Calculated properties

Task: estimate the HSE06 hybrid DFT result for Be on Si's site next to Mg on Si's site in 4H-SiC (P63mc) (4H polytype, charge -1, spin 1/2, on the hexagonal site of Si and the hexagonal site of Si, about C1 symmetry, nucleus: C with 3 Si at 1.85 to 1.87 Å and 1 Mg at 2.17 Å, with the most spin) (remark: may be spin-contaminated).
Answer: ¹³C hyperfine tensor eigenvalue with the smallest absolute value -2.70 MHz, intermediate-magnitude principal value of the ¹³C hyperfine tensor -3.44 MHz, principal ¹³C hyperfine coupling constant of largest magnitude 145 MHz and core-polarization correction to the ¹³C Fermi-contact hyperfine coupling -57.1 MHz

Q: What does HSE06 hybrid DFT give for silver on a lattice site in cubic diamond (C) (charge +1, spin 1, about C3v symmetry, nucleus: C with 3 C at 1.48 to 1.51 Å and 1 Ag at 1.89 Å, with the most spin, mean of 3 alike)?
A: The ¹³C hyperfine tensor eigenvalue with the smallest absolute value is 2.84 MHz, the intermediate-magnitude principal value of the ¹³C hyperfine tensor is 4.23 MHz, the principal ¹³C hyperfine coupling constant of largest magnitude is 77.5 MHz and the core-polarization correction to the ¹³C Fermi-contact hyperfine coupling is -30.3 MHz.